Computed values

PBEsol ΔSCF on r²SCAN+rVV10 geometries gives a surface Zn atom (bonded to 4 O, and to O of the adsorbate; 2.5 Å below the adsorbate-free surface's top heavy atom) beside reacted CO2 (turned into CHO3 (with OH from the slab, on In and Zn)) on amorphous InGaZnO4 with 6.9 OH per nm² (coverage 0.86 per nm²) (remark: its lab check passed, but had no case like this; one small patch, and a learned potential made the glass; the surface is metastable, as it has a lower form; other products may be lower) a core-level Zn 2p3/2 binding-energy shift (relative to the substrate's own line) of 0.15 eV.